Within r2SCAN+rVV10, In4Sb2Se9 in P21/m is found to have a density of 5.77 g/cm³, a formation energy ΔE_cp relative to the most competing phases of 3 meV atom⁻¹ and an atomization energy per atom of 3.25 eV/atom.
Within HSE06, Ho2InSe in Cmcm, orthorhombic (remark: 4f levels left out) is found to have a calculated E_gap of 0.00 eV.